Computed values

ScPt3Ge in P4mm / MACE-MPA-0 (machine-learned potential) / energy of formation: -0.81 eV per atom
La2PdZnO6 in R-3, no. 148 / DFT-HSE06 / computed smallest direct gap: 3.151 eV / hole mass (harmonic mean over directions): 2.559 m_e
C16H4F10N4 in P-1 / r2SCAN+rVV10 (remark: doubtful) / hole mass (harmonic mean over directions): 2.508 m_e
WOs3P6Sb2 in Cm, no. 8 / DFT-PBEsol / volume: 16.1 Å³ per atom
Mn2CoAl in F-43m, no. 216 / N12 (remark: doubtful) / energy of formation: -0.33 eV per atom
Pd2Pt13 in P-1, no. 2 / optB88-vdW / density of states within about 0.4 eV of the Fermi level: 1.559 states/eV per atom
Pb5MgSe6 in C2/m, no. 12 / DFT-PBEsol (remark: doubtful) / mean electron mass: 0.17 electron masses
SrGeF6 in Fm-3m / PBEsol+D3(BJ)-ATM / mean electron mass: 0.66 electron masses
Na4SrCSe in P-6m2, no. 187 / DFT (LDA) (remark: doubtful: it includes the strain energy of another functional's geometry) / energy of formation: 0.08 eV per atom
K2CoF6 in Fm-3m, no. 225 / DFT-HSE06 / largest spin moment on one atom: 0.999 μB
V4SeS3Te4 in Cm / r2SCAN+D3(BJ) / density: 5.620 g/cm³ / mean distance to the nearest neighbour: 2.454 Å / lattice constant a: 12.22 Å / lattice constant b: 6.859 Å / lattice constant c: 8.445 Å / β of the conventional cell: 132.0 °
NaAlSe2 in I-42d, no. 122, +0.8% uniaxial strain parallel to [110] / PET-OMat-S+D3(BJ) (machine-learned potential) / energy relative to the unstrained cell: -0.055 meV/atom / uniaxial stress, positive in tension: -0.184 GPa